Computed values

HISS predicts that a neutral gallium-on-aluminum antisite defect (GaAl) in Ca₂GaAl (Cmcm, #63) (32 atoms/cell) has a near-Fermi-level density of states (DOS, window half-width ≈ 0.4 eV) of 0.432 states/eV per atom.

HSEsol gives a neutral nickel-on-nitrogen antisite defect (NiN) in La₂NiN₂ (I4/mmm, #139) (25 atoms/cell) a near-Fermi-level density of states (DOS, window half-width ≈ 0.4 eV) of 0.129 states/eV per atom.